First-principles data

DFT (PBEsol) run on (101) surface of α-cristobalite SiO2 with 4.9 Q³ silanols/nm², band of the O-H stretch of hydrogen-bonded OH bonded to Si (the higher in wavenumber of 2 such; one mode per cell) at the reacting site after the step Si-O-H* + HfCl4 → Si-O-HfCl3* + HCl (earlier: SiCl4 binds at O-H and loses Cl as HCl, then H2O replaces the grafted group's Cl with OH, releasing HCl (three times)), 1.6 nm² cell (remark: not checked against measurements; the product may have lower forms) finished: infrared band strength per cell for out-of-plane polarisation = 200 km/mol